Calculated properties

| Formula | Space group | Case | Functional | Remark | Result |
|---|---|---|---|---|---|
| Os$_2$Al$_3$ | #139 | 0.2 at.% Al-rich | PBEsol + dilute-defect thermodynamics | the same calculation in r2SCAN missed its lab check on diffusion in compounds; a lower path may exist; uses lower magnetic states in which it wasn't relaxed | total effective activation energy (vacancy formation plus migration) for diffusion perpendicular to the c axis by Os vacancies at 300 °C 3.39 eV; total effective activation energy for diffusion perpendicular to the c axis by vacancy pairs (divacancies) at 300 °C, formation plus migration 4.67 eV; effective activation energy for Os interstitial-mediated diffusion in the basal plane at 300 °C (formation + migration) 7.79 eV |
| OsSi | Pm-3m | 0.2 at.% excess Si | r²SCAN + dilute-defect thermodynamics | this method missed its lab check on diffusion in compounds; uses lower magnetic states in which it wasn't relaxed | Q$_{eff}$ (E$_f$ + E$_m$) for diffusion via Os vacancies at 300 °C 4.76 eV; Q$_{eff}$ (E$_f$ + E$_m$) for diffusion via Si vacancies at 300 °C 3.81 eV; Arrhenius activation energy of Os antisite-vacancy pair diffusion at 300 °C, including defect formation and migration 9.58 eV; Arrhenius activation energy of Si antisite-vacancy pair diffusion at 300 °C, including defect formation and migration 3.85 eV; E$_a$ = E$_f$ + E$_m$ for diffusion by the Si interstitial mechanism at 300 °C, effective value 5.94 eV |